## Ru (P6<sub>3</sub>/mmc), Hf_Ru at the unstable stacking fault along the 1/3[-12-10] slip path on (10-10)
PBEsol on r2SCAN geometries results
remark: not checked against measurements; the reference site may not be converged
ΔE<sub>seg</sub> (site adjacent to the fault plane, nearest position, negative = segregation favored): -0.917 eV